| crystal | functional | gate voltage [V] | capacitance-equivalent thickness [nm] |
|---|---|---|---|
| CH3\|Ge4\|H with 4.5×10¹² holes per cm² | VASP (PBE, rigid bands) | 0.697 | 1.84 |